Computed values

r2SCAN on HSE06 geometries gives a substitutional Au impurity in C (Fd-3m, No. 227) (charge +2, spin 1/2, about C3v symmetry, nucleus: C with 3 C at 1.50 Å and 1 Au at 1.89 Å, with the most spin) an atomic spin population (Voronoi partitioning) of 0.408 electrons.